First-principles data

[HSE03] Au1 Ca1 Ge1 La1 (F-43m): average DOS within approximately ±0.4 eV of the Fermi level = 0.248 states/eV per atom
[r²SCAN] CBiO3, sheet: electron affinity χ = 2.8 eV
[GGA-PBEsol] MgZnSi2As4 (Ama2): Debye temperature derived from elastic moduli = 289.9 K
[r²SCAN] Be1 Te4 Zn3 (P-43m): lattice parameter along the a axis = 6.001 Å
[GGA-PBEsol] W2C (P-31m), (11-20) surface, 7.8 Å film: surface energy per unit area = 3.7 J m⁻²
[HSE] Al3 As2 Ga1 Sb2 (P3m1), (11-20) slab, 4.2 Å thick film: electron affinity χ = 3.6 eV
[GGA-PBEsol] Co1 Ge4 Mo1 (Pmc2_1): volume per atom = 15 A^3/atom
[vdW-DF2] scandium niobate (C2/c), (1 1 0) slab, 9.0 Å thick film: electron affinity χ = 3.2 eV
[BEEF-vdW] Ir1 Rh1 Ti2 (Cmcm), (0 0 1) slab, 8.5 Å thick film (remark: doubtful: it includes the strain energy of another functional's geometry): surface energy per unit area = 2.1 J m⁻²
[HSE] Ca1 N1 O2 Ta1 (I4/mcm), (1 0 0) slab, 8.1 Å thick film: surface energy per unit area = 1.3 J m⁻²
[r²SCAN] Nb1 Ti1 (P4/mmm), (1 1 0) slab, 12.1 Å thick film: surface energy per unit area = 2.1 J m⁻²
[HLE17] Al4 As1 P2 Sb1 (Amm2), neutral P vacancy, supercell size: 48 atoms: maximum spin magnetic moment on a single atom = 0.120 μ_B